compound	space group	system	method	remark	result
ordered ZnS0.5Se0.5	P3m1, trigonal	biaxially strained by +1% in the (0001) plane	SevenNet-0 (machine-learned potential)	-	lowest optical phonon at the zone centre (negative if imaginary) 67.85 cm⁻¹
RbKO8Br2	R3m	-	MACE-MPA-0 (machine-learned potential)	doubtful: it includes the strain energy of another functional's geometry	energy of formation -0.52 eV/atom